Computed values

| Compound | System | Theory | Remark | E<sub>a</sub>(vacancy hop) − E<sub>a</sub>(Ru self-hop), from barrier difference minus vacancy binding [eV] |
|---|---|---|---|---|
| Ge at an Ru site in a-Ru<sub>50</sub>Zr<sub>50</sub> | averaged over sites | PBEsol on r²SCAN geometries | the same calculation in r2SCAN missed its lab check; a learned potential made the glass; sites were chosen for an easy hop of the host's atom | 0.07 |
| Si on Ru's site in amorphous Ru50Ti50 | mean over sites | DFT-r2SCAN | this method missed its lab check; a learned potential made the glass; sites were chosen for an easy hop of the host's atom | -0.03 |
| Pt at an Ru site in a-Ru<sub>72</sub>B<sub>28</sub> | averaged over sites | PBEsol on r²SCAN geometries | the same calculation in r2SCAN missed its lab check; a learned potential made the glass; some hops differ from the host atom's; sites were chosen for an easy hop of the host's atom | -0.50 |
| Sb at an Ru site in a-Ru<sub>70</sub>Ta<sub>30</sub> | averaged over sites | PBEsol on r²SCAN geometries | the same calculation in r2SCAN missed its lab check; a learned potential made the glass; only 2 sites gave a value; sites were chosen for an easy hop of the host's atom | -0.97 |
| Nb at an Ru site in a-Ru<sub>80</sub>P<sub>20</sub> | averaged over sites | RPBE on r²SCAN geometries | the same calculation in r2SCAN missed its lab check; a learned potential made the glass; sites were chosen for an easy hop of the host's atom | -0.68 |
| In at an Ru site in a-Ru<sub>50</sub>Ti<sub>50</sub> | averaged over sites | RPBE on r²SCAN geometries | the same calculation in r2SCAN missed its lab check; a learned potential made the glass; some hops end in hardly any well; sites were chosen for an easy hop of the host's atom | -0.56 |